formula, space group, system, theory, result
Cd₂S₃Te₂Zn₃, R3m, -, Stillinger-Weber (force field), atomic volume 25.0 Å3/atom
InAlO3, R3m, "(11-20) surface, 4.9 Å film", MACE-MPA-0 (machine-learned potential), surface energy γ 1.23 J/m2